Simulation summary

PBEsol+U gives ordered Mg0.5Zn0.5O [Cm] (remark: doubtful: it includes the strain energy of another functional's geometry) a ΔE vs. Pm order of 0.786 meV per atom.
rMS-RPBEl gives BaSrH2Br4 [P1] (P1-type order, 50% pairs of dissimilar atoms) (remark: doubtful: it includes the strain energy of another functional's geometry) a ΔE vs. Pm order of 3.520 meV per atom.
PET-OMat-S (machine-learned potential) predicts that ordered MoS0.5Se1.5 [P1] (remark: doubtful: it includes the strain energy of another functional's geometry) has a ΔE vs. Pm order of 13.56 meV per atom.
hybrid DFT (HSE06) gives RbCrSnSe4 [P1] (P1 order with 56% unlike pairs) (remark: doubtful: it includes the strain energy of another functional's geometry) a ΔE vs. Pm order of -10.83 meV per atom.